Computed values

formula & theory & remark & E$_{ad}$, free-atom reference (negative for exothermic adsorption) [eV] \\
\hline
lone Si ad-atom on Co(0001) & r²SCAN+rVV10 & not checked against measurements & -4.976 \\
adsorbed Al monomer on fully Cl-capped Si(111) (one Cl per topmost Si) & rev-vdW-DF2 & the same calculation in r2SCAN+rVV10 missed its lab check on metal adatoms & -1.700 \\
single molybdenum adatom on Ru(0001) whose surface layer is a quarter Ni & r²SCAN+rVV10 & this method missed its lab check on metal adatoms; the added element's arrangement is assumed & -5.043 \\
single B atom adsorbed on monolayer MoS$_{2}$ & HSE06+D3(BJ)//r²SCAN+rVV10 & not checked against measurements; the adatom is metastable, as it's lower once it enters or rearranges the surface & -2.867 \\
Cu self-adatom on Cu(100) with 25 at.% Ga in the outermost layer & RPBE & the same calculation in r2SCAN+rVV10 missed its lab check on metal adatoms; the added element's arrangement is assumed & -2.474 \\
lone Mo adatom on an octahedrally coordinated (1T) SnS$_{2}$ monolayer & r²SCAN+rVV10 & this method missed its lab check on metal adatoms; may depend on the cell and k-mesh; functionals disagree on its spin & -3.781 \\
single ruthenium adatom on W(110) whose surface layer is a quarter Au & r²SCAN+rVV10 & this method missed its lab check on metal adatoms; the adatom is metastable, as it's lower once it enters or rearranges the surface; the added element's arrangement is assumed & -6.551 \\
isolated Cu atom adsorbed on Mo(110) covered by two pseudomorphic Pd overlayers & RPBE & the same calculation in r2SCAN+rVV10 missed its lab check on metal adatoms; the adatom is partly embedded, or the surface buckles under it; probably depends on the cell's size; the added element's arrangement is assumed & -2.647 \\
individual Nb adatom on the bare Ta-terminated (0001) face of θ-phase TaN & RPBE & the same calculation in r2SCAN+rVV10 missed its lab check on metal adatoms & -5.602 \\
lone Ir ad-atom on Rh(110) & RPBE & the same calculation in r2SCAN+rVV10 missed its lab check on metal adatoms; functionals disagree on its spin & -5.522 \\
single Ni self-adatom on Ni(111) under 1.5% biaxial tension & RPBE & the same calculation in r2SCAN+rVV10 missed its lab check on metal adatoms & -3.114 \\
a single Ir adatom on Ir(111) with Zr in a quarter of its top layer & r²SCAN+rVV10 & this method missed its lab check on metal adatoms; functionals disagree on its spin; the added element's arrangement is assumed & -5.888 \\
lone H ad-atom on Al(111) & r²SCAN+rVV10 & not checked against measurements & -2.144 \\
Cu/Au(111) (single adatom, 3% biaxial compression) & RPBE & the same calculation in r2SCAN+rVV10 missed its lab check on metal adatoms & -2.170 \\